Simulation summary

1. Sc7In3N2 in Cmmm, No. 65: HSE06 hybrid DFT calculated energy band gap 0.00 eV
2. LiBi4Nb3O14 in C2/c, No. 15: G0W0 with spin-orbit coupling calculated energy band gap 4.12 eV; vs measured: band gap = 3.0 eV